Calculated properties

We ran DFT-PBEsol on HfCoGe (space group Pnma) (+2.4% biaxial strain in the (001) plane, other dimensions held) and found that its strain energy E_s is 19.45 meV/atom and its ⟨σ_∥⟩ (tension positive) is 8.372 GPa.
We ran hybrid DFT (HSE06) on orthorhombic RhSn2 (space group Cmce) (ε_[100] = +2%, uniaxial) and found that its strain energy E_s is 3.803 meV/atom and its applied uniaxial stress (σ > 0 for tension) is 3.067 GPa.
When tetragonal Cs5AuO2Te (space group P4/mmm) (ε_[001] = +1.5%, uniaxial) is calculated with SevenNet-l3i5 (machine-learned potential), the strain energy E_s is 0.708 meV/atom and the applied uniaxial stress (σ > 0 for tension) is 0.357 GPa.
When In7Te10 (space group R32) (+0.75% biaxial strain in the (0001) plane) is calculated with DFT (r2SCAN), the strain energy E_s is 0.326 meV/atom and the ⟨σ_∥⟩ (tension positive) is 0.209 GPa.
We ran Stillinger-Weber (force field) on rhombohedral Cd5Hg2Te7 (space group R3m) (under biaxial strain of +1.5% in the (0001) plane) and found that its strain energy E_s is 3.625 meV/atom and its ⟨σ_∥⟩ (tension positive) is 1.123 GPa.
When SrCaNi4F12 (space group C2/m) (-1% biaxial strain in the (001) plane) is calculated with CHGNet 0.3.0 (machine-learned potential), the strain energy E_s is 0.574 meV/atom and the ⟨σ_∥⟩ (tension positive) is -0.646 GPa.
When wolframite-type indium niobate (under biaxial strain of -1% in the (001) plane) is calculated with DFT (r2SCAN), the strain energy E_s is 2.436 meV/atom and the ⟨σ_∥⟩ (tension positive) is -2.962 GPa.
When TiMnO3 (space group R3c) (-1.6% biaxial strain in the (0001) plane) is calculated with rigid-ion Morse (force field), the strain energy E_s is 6.566 meV/atom and the ⟨σ_∥⟩ (tension positive) is -6.179 GPa.